Calculated properties

1. SrAl2O7B2 (space group R32, no. 155): r²SCAN formation energy from the elements -3.1 eV/atom
2. SrBa5C12O12N12 (space group R-3, no. 148): r2SCAN+rVV10 formation energy from the elements -1.4 eV/atom
3. SnRhNa (space group Pnma, no. 62): GGA-PBEsol formation energy from the elements -0.3 eV/atom
4. PoCl4 (space group I41/amd, no. 141): r2SCAN+rVV10 formation energy from the elements -0.9 eV/atom
5. CsTeSe3 (space group P21/c, no. 14): r2SCAN+rVV10 formation energy from the elements -0.5 eV/atom
6. Cu3Li2KP2 (space group R-3m, no. 166): r²SCAN formation energy from the elements -0.4 eV/atom
7. Hg2Ba (space group P6/mmm, no. 191): r²SCAN formation energy from the elements -0.6 eV/atom
8. LaTlPb2 (space group P4/mmm): r²SCAN formation energy from the elements -0.5 eV/atom
9. CdAc2O4 (space group P42/nmc, no. 137): r²SCAN formation energy from the elements -2.9 eV/atom
10. Be5NiB2 (space group I4/mcm, no. 140): r²SCAN formation energy from the elements 0.0 eV/atom
11. Na4Cd2As2O (space group I4/mmm): HSE formation energy from the elements -0.7 eV/atom
12. AcC6 (space group P6/mmm): GGA-PBEsol formation energy from the elements -0.1 eV/atom